Computed values

HISS predicts that the As_Si–Zr_Si center in α-quartz SiO₂ (P3₂21) (total magnetic moment 0 μB for q = +1 and 1 μB for q = 0) (remark: one charge is never the lowest (negative U); one vibration describes it poorly; such values missed their lab check) has a Huang–Rhys S of the final charge state +1 after a vertical transition at the geometry of charge state 0 of 130, an effective phonon energy at charge +1, +1/0 configuration coordinate of 24 meV, a Huang–Rhys S of the final charge state 0 after a vertical transition at the geometry of charge state +1 of 100, an effective phonon energy at charge 0, +1/0 configuration coordinate of 27 meV and a full width at half maximum of the emission band at 0 K for hole capture at charge 0 of 0.68 eV.
PBEsol + Landauer transport gives interstitial F at the Σ5 (310)[001] symmetric tilt grain boundary in θ-CuAl2 (solute coverage 1.1 atoms/nm²) (remark: the same calculation in r2SCAN missed its lab check on pure metals' clean boundaries; may include another fault beside the boundary; may not be converged) an impurity-induced excess boundary resistance (resistance × area) of 0.124 fΩ m², a resistance–area product (RA) of 0.571 fΩ m², an electron reflection coefficient R (mean) of 35.3 % and a Landauer–Büttiker conductance per unit area of 0.6186 ×10¹⁵ S/m².
r2SCAN on HSE06 geometries predicts that the N_O–Si_Zr center in monoclinic ZrO₂ (P2₁/c) (charge +2, spin 1/2, on the O site with 3 Zr at a mean 2.09 Å, about C1 symmetry, nucleus: O with 3 Zr at 2.05 to 2.15 Å, 2.69 Å from the atom with the most spin) has an integrated spin magnetization in the atom's Voronoi volume of 0.012 electrons.
CCSD(T)//ωB97X-D3(BJ) gives gaseous BCl2(NHtBu) (name: (tert-butylamino)dichloroborane) (remark: not checked against measurements; the ion is at best metastable) a vertical photodetachment energy of the anion of 1.08 eV.
r²SCAN gives a Ga atom (bonded to 5 O; to 6 O without the defect; 3.78 Å from the defect) at an O vacancy (charge 0; the missing O was bonded to 4 Ga; nearest metals Ga at 2.0 Å, Ga at 2.1 Å, Ga at 2.3 Å, Ga at 2.3 Å and Ga at 3.1 Å) in amorphous Ga2O3 (remark: such values missed their lab check; a learned potential made the glass) a NQCC C_Q for Ga-71 of -8.6 MHz and an EFG tensor asymmetry of 0.89.
PBE0-D3(BJ)//ωB97X-D3(BJ) predicts that the product complex of the gas-phase ligand exchange BHBr2 + AlH3 → BH2Br + AlH2Br (singlet) (remark: not checked against measurements) has a H_rel (298 K, separated reactants as zero) of -238.3 kJ/mol.
transition-state theory on r2SCAN+rVV10 gives one Cl atom on freestanding graphene bearing a divacancy whose 4 pore-rim carbon atoms have been exchanged for O (remark: not checked against measurements; bonds of the sheet break open; the atom probably desorbs more easily than it passes; rough, by a factor of ten or more; no tunnelling) a lg(k_cross/s⁻¹) for the barrier through the sheet (from the landing site, 25 °C) of -33.4, a log10 A in s⁻¹, penetration from the landing site, 25 °C of 11.9, a lg(k_cross/s⁻¹) for the barrier through the sheet (from the landing site, 400 °C) of -8.1 and a log10 A in s⁻¹, penetration from the landing site, 400 °C of 11.9.
rev-vdW-DF2 predicts that Ta(N(CH3)2)5(NH3) adsorbed on N-terminated ε-TaN(10-11) (remark: some starts fell apart, so it may be short-lived) has a d(C–H) in the adsorbate of 1.18 Å.
r2SCAN+rVV10 gives a wurtzite-phase Al₀.₆₇Sc₀.₃₃N(0001) layer between two molybdenum (110) contacts held at the same potential (8 cation planes thick, ordered alloy with zigzag chains of the rarer cation, bcc Mo strained to fit the film, single domain, with Mg in place of all the outermost cations at its top interface, polarized toward the top interface, planes counted from the interface that the polarization points away from) (remark: not checked against measurements; an interface reacted) a mean Bader charge per cation in cation plane 7 of 2.22 e and a mean Bader charge per cation in cation plane 8 of 1.58 e.
r2SCAN+rVV10 gives a P-stacked bilayer of GaSe-type InTe on the sliding path AbbA/BccB → AbbA/CaaC (stacking listed bottom to top, anions in uppercase) (remark: not checked against measurements) a Frenkel-Kontorova shear soliton energy of 0.662 eV/nm, a tensile domain wall energy (Frenkel-Kontorova model) of 1.093 eV/nm and a Frenkel–Kontorova width of a tensile-type domain wall of 5.93 nm.
HISS gives the C_Si–Vac_N center in beta-Si₃N₄ (N site with 3 Si ligands, mean bond length 1.74 Å, net spin moment 1 μB when the charge is -2 and 0 μB when it is -3, metastable geometry at charge -3) (remark: the same atoms are lower as another defect; such values missed their lab check) a lattice relaxation energy in charge state -2, starting from the relaxed structure of charge state -3 of 0.79 eV, a Huang–Rhys S of the final charge state -2 after a vertical transition at the geometry of charge state -3 of 12, an effective phonon energy at charge -2, -2/-3 configuration coordinate of 56 meV, a lattice relaxation energy in charge state -3, starting from the relaxed structure of charge state -2 of 0.71 eV, a Huang–Rhys S of the final charge state -3 after a vertical transition at the geometry of charge state -2 of 11 and an effective phonon energy at charge -3, -2/-3 configuration coordinate of 55 meV.
DD-r2SCAN gives vanadium at the B position in zincblende BN (total magnetic moment 2 μB for q = 0 and 3 μB for q = -1) (remark: such values missed their lab check) a vertical PL energy, conduction band electron captured by the defect at q = 0 of 0.27 eV, a vertical defect-to-conduction-band transition energy, initial charge -1 of 1.36 eV, a vertical luminescence energy for valence-band hole capture, initial defect charge -1 of 5.32 eV and a vertical photoionisation energy for hole release from charge state 0 of 6.40 eV.
PBEsol ΔSCF on r2SCAN+rVV10 geometries predicts that a surface Ti atom (bonded to 5 O, and to N of the adsorbate; 0.7 Å below the adsorbate-free surface's top heavy atom) beside the adsorbed product of the step Hf(NMe2)3* → Hf(NMe2)2* + NMe2* (earlier: Hf(NMe2)4 dissociates at its bond to NMe2) on bare anatase TiO2(101) (coverage 0.86 per nm²) (remark: its lab check passed, but had no case like this; the product may have lower forms; less sure, as electrons probably drifted into a level that the hole pulls down; less sure for a transition metal in a compound) has a binding energy offset of the titanium 2p3/2 photoemission peak from the substrate's own peak of -0.46 eV.
PBEsol ΔSCF on r2SCAN+rVV10 geometries predicts that a Ti atom (bonded to 4 N) of intact adsorbed Ti(NMe2)4 on uncovered (110) face of tungsten (surface coverage 0.88 nm⁻²) (remark: not checked against measurements; at best metastable, as a reacted form is lower; less sure for a transition metal in a compound) has a core-level Ti 2p3/2 binding-energy shift (relative to Ti bonded to 4 N in gaseous Ti(NMe2)4, after adding the adsorbate-free surface's work function) of -0.70 eV.
r2SCAN+rVV10 gives the reaction P-O + CH3OH → P-OCH3 + H-O of one molecule with one P-O bond in P-doped silica glass (PSG, atomic P/Si = 1/8, Si₃₂P₄O₇₄ supercell) (for one 1.56 Å bond taken as typical, with O (linking 1 P and 1 Si at 124°) displaced from the attacked P (4-fold coordinated by O)) (remark: not checked against measurements; the glass is a bond-switching model) a pre-reactive complex energy relative to the separated reactants (free molecule and empty glass) of -0.03 eV.
DD-PBE0 + transition-state theory with r2SCAN prefactors gives interstitial H in amorphous In-W oxide (In:W = 5:1) (165-atom sample no. 5) (remark: a learned potential made the glass; the activation energy is too high, to judge by measurements on In-Ga-Zn oxides) a log D (base 10, D in cm²/s) at 100 °C with EF pinned at the CBM and trapping in the -1 charge state of -17.5, a log D (base 10, D in cm²/s) at 200 °C with EF pinned at the CBM and trapping in the -1 charge state of -13.9, a log D (base 10, D in cm²/s) at 300 °C with EF pinned at the CBM and trapping in the -1 charge state of -11.5 and a log D (base 10, D in cm²/s) at 400 °C with EF pinned at the CBM and trapping in the -1 charge state of -9.8.
r2SCAN+rVV10 gives Hf₀.₅Zr₀.₅O₂:Sc (Pca2₁, 12.5% cation-site substitution, 3.12% of O sites vacant for charge balance) ((001)-oriented film at 0% epitaxial strain, biaxial, one Hf₁₄Zr₁₄Sc₄O₆₂ special quasirandom structure, uniform switching through the Pbcm phase, oxygen ions passing through the cation planes) (remark: this method missed its lab check; real films switch at far lower fields) a homogeneous-switching coercive field from the path's steepest slope, forward of 19.0 MV/cm and an intrinsic switching field from the maximum slope of the energy path, backward of 19.9 MV/cm.
DD-PBE0 on HSE06 geometries gives Al on Y's site next to interstitial H in cubic Y2O3 (Ia-3) (charge 0, spin 1/2, on the Y site with 6 O at a mean 2.28 Å, about C1 symmetry, nucleus: O with 4 Y at 2.27 to 2.28 Å and 1 H at 2.59 Å, 2.59 Å from the atom with the most spin) (remark: this charge is never the stable one) a ¹⁷O A_iso of -12.5 MHz, an anisotropic ¹⁷O hyperfine coupling constant b (A∥ = a + 2b) of -6.41 MHz, a ¹⁷O quadrupole coupling constant of -0.91 MHz and an integrated spin magnetization in the atom's Voronoi volume of 0.036 electrons.
r²SCAN gives an O atom (bonded to 2 In and 1 Ga; 2.99 Å from the defect) at an O vacancy holding one H (charge +1; as H on metal; the missing O was bonded to 2 Ga and 1 Zn; nearest metals Ga at 1.8 Å, Zn at 1.9 Å, Ga at 2.8 Å, Ga at 3.2 Å and In at 3.5 Å) in amorphous In-Ga-Zn oxide (In:Ga:Zn = 10:1:1) (remark: not checked against measurements; a learned potential made the glass; without the cell's charged background, about 0.2 eV higher per unit of positive charge; with the core hole its sign may differ) an O 1s binding energy shift in the initial-state approximation, relative to the O mean in the pristine film of 0.06 eV and a ΔEB(O 1s, initial state) with respect to the same site in the defect-free cell of 0.08 eV.
DD-r2SCAN gives Ba on Hf's site next to F on O's site in monoclinic HfO2 (P21/c) (on the O site with 3 Hf neighbours at a mean 2.08 Å, net spin 1 μB at charge -2 and 0 μB at charge -3) (remark: it has rearranged away from the named sites; one charge is never the lowest (negative U); such values missed their lab check) a lattice relaxation energy in charge state -2, starting from the relaxed structure of charge state -3 of 0.91 eV, a Huang–Rhys S of the final charge state -2 after a vertical transition at the geometry of charge state -3 of 25, an effective phonon energy at charge -2, -2/-3 configuration coordinate of 29 meV, a lattice relaxation energy in charge state -3, starting from the relaxed structure of charge state -2 of 0.82 eV, a Huang–Rhys S of the final charge state -3 after a vertical transition at the geometry of charge state -2 of 21 and an effective phonon energy at charge -3, -2/-3 configuration coordinate of 30 meV.
BEEF-vdW on rev-vdW-DF2 geometries gives an ordered monolayer of the alcohol C12H26O (R-OH → RO* + H*, R = dodecyl, H* on a surface anion) on clean RuO₂(110) surface (remark: not checked against measurements; r2SCAN+rVV10's magnetism here may be an artefact; a small difference, which magnifies errors; at one density or more, protons moved, so the layer isn't quite the equation's product; at one density or more, without spin, though the layer may be magnetic) a reaction energy per additional molecule as coverage goes from 3.40 to 5.10 nm⁻² (negative if favourable) of -1.5 eV.
HSE06 gives Tc_Sn in rutile SnO₂ (charge +1, spin 1, about C2h symmetry, nucleus: O with 3 Sn at 2.05 to 2.08 Å, 3.79 Å from the atom with the most spin, mean of 4 alike) a ¹⁷O A_iso of -4.00 MHz, an anisotropic ¹⁷O hyperfine coupling constant b (A∥ = a + 2b) of -0.60 MHz, a ¹⁷O quadrupole coupling constant of 6.69 MHz, an asymmetry parameter of the electric-field-gradient (EFG) tensor of 0.18, an integrated spin magnetization in the atom's Voronoi volume of 0.009 electrons and an atomic s spin population ρs (PAW sphere) of 0.001 electrons.
LAK on r2SCAN geometries predicts that an O atom (bonded to 1 In and 2 Ga; 1.82 Å from the defect) at interstitial H (charge -1; as a hydroxyl; nearest metals Ga at 2.4 Å, Ga at 2.6 Å, In at 2.6 Å, Ga at 2.7 Å and In at 3.0 Å) in In-Ga-O in the amorphous phase (In:Ga at. ratio 1:2) (remark: such values missed their lab check; a learned potential made the glass; metals trap two of the electrons, and in HSE06 such forms are almost never as stable as charge +1) has a C_Q(¹⁷O) of 3.09 MHz.
r2SCAN+rVV10 predicts that the band of the Si-Si stretch of SiH3 bonded to Si (mixed with the Si-Si stretch of SiH2 bonded to two Si; motion of the slab's own bonds; one mode per cell) at the reacting site before the step Si2H5* → SiH* + SiH4(g) (at two bonded surface atoms (Si-Si2H5 and Si-H)) on H-terminated Si(110) (apart from the reaction site) (in-plane cell area of 1.3 nm²) (remark: less sure, as it couples to atoms that were held) has a fraction of the band's vibrational character from the assigned motion of 58 %.
LAK on r2SCAN geometries predicts that InGaZnO4 (R3m) with Se on 11.1% of the Ga sites (1.4×10²¹ cm⁻³) (crystal with Ga and Zn in separate layers, periodic array of neutral dopants, at the undoped r2SCAN lattice, site symmetry m, no spin-orbit coupling) (remark: not checked against measurements) has a calculated undoped host band gap of 1.981 eV.
r2SCAN on HSE06 geometries gives the Li_Zn–Li_Zn center in O1 Zn1 (charge -1, spin 1/2, about C1 symmetry, nucleus: Li with 3 O at 1.88 to 1.90 Å, part of the defect, 2.49 Å from the atom with the most spin) an a_iso(⁷Li) of -3.31 MHz, a ⁷Li dipolar hyperfine coupling T (A∥ = a_iso + 2T) of 1.48 MHz, a ⁷Li quadrupolar coupling constant CQ of -0.34 MHz and an integrated spin magnetization in the atom's Voronoi volume of 0.002 electrons.
HSE06 + one-dimensional multiphonon theory predicts that the B_C–Mg_Si center in 4H-SiC (on the quasi-cubic site of C and the quasi-cubic site of Si, net spin 1 μB at charge +2 and 2 μB at charge +1) (remark: it has rearranged away from the named sites; one charge is never the lowest (negative U); the same atoms are lower as another defect; from an extrapolated curve; other routes probably dominate; such values missed their lab check badly, and real capture can be far faster) has a direct multiphonon electron capture cross-section at 300 K, charge state +2 of 1.6e-20 cm², a direct multiphonon electron capture cross-section at 150 K, charge state +2 of 9.2e-21 cm², a direct multiphonon electron capture cross-section at 450 K, charge state +2 of 4.6e-20 cm², an electron capture coefficient Cn at 300 K by direct multiphonon capture, initial charge state +2 of 3.2e-13 cm³/s, a thermal activation energy of σn near 300 K, electron capture at q = +2 of 0.05 eV and a hole trapping cross-section at 300 K, direct multiphonon mechanism, trap charge +1 before capture of 4.6e-23 cm².
HSE06 on r2SCAN geometries gives an O atom (bonded to 1 In and 2 Ga at 1.79 to 2.16 Å) in amorphous In-Ga oxide (In:Ga = 1:1) (defect-free, quenched sample 8) (remark: such values missed their lab check; a learned potential made the glass) a C_Q(¹⁷O) of 6.01 MHz.
harmonic transition-state theory on r2SCAN+rVV10//rev-vdW-DF2 predicts that the reaction Ni(iPr-dad)2* → Ni(iPr-dad)* + iPr-dad* on Al-terminated Ni2Al3(10-11) (iPr-dad: 1,4-diisopropyl-1,4-diazabutadiene) (remark: the same calculation in rev-vdW-DF2 missed its lab check on barriers; the surface itself rearranges; may include the slab's own magnetism; the path may rise further; only an estimate, as no saddle converged) has a log10 of the site-normalized backward rate constant in s⁻¹ at unit coverages, 300 °C of -32.0.
HSE06 on r2SCAN geometries gives an O atom (bonded to 1 Ga and 3 Zn at 1.84 to 2.32 Å) in amorphous Ga-Zn oxide (Ga:Zn = 1:5) (defect-free, quenched sample 3) (remark: such values missed their lab check; a learned potential made the glass) a C_Q(¹⁷O) of 4.40 MHz.
r2SCAN with half a core hole predicts that an O atom (neighbours Ga at 1.85 Å (which has 4 O), Ga at 1.90 Å (3 O), In at 2.16 Å (5 O); 2.93 Å from the defect) at an O vacancy (charge 0; the missing O was bonded to 1 In, 1 Ga and 1 Zn; nearest metals Ga at 1.6 Å, Zn at 1.6 Å, In at 1.9 Å, Ga at 3.5 Å and Ga at 3.6 Å) in amorphous phase of InGaZnO₄ (3 K/ps quench) (1 eV line broadening, absolute energy scale set by the measured peak of ZnO) (remark: such values missed their lab check; a learned potential made the glass) has an O K-edge onset energy (σ = 0.25 Mb) of 531.96 eV, an absorption-weighted mean photon energy ⟨E⟩ at the O K edge from 528 to 548 eV of 539.12 eV, an O K-edge XAS peak position (1st of 3 peaks) of 534.3 eV, an absorption peak position E_peak at the O K edge (peak 2 of 3) of 539.0 eV and an E_peak (O K-edge absorption, peak 3 of 3) of 543.2 eV.
HISS predicts that S on O's site near the interface of amorphous HfO2 on monolayer MoS2 (1.4 Å into the amorphous HfO2 from interface 2, at a site bonded to 3 Hf) (remark: one site in one model; a nearby site is lower; a lower state of another sort isn't counted; includes a wider rearrangement of the stack; not converged with the cell's size; an unsure charge correction; its depth differs with its charge; the same calculation in HSE06 missed its lab check) has a spacing of the (q/q−1) and (q+1/q) charge transition levels, U_eff = ε(q/q−1) − ε(q+1/q), at q = +4 of 1.18 eV.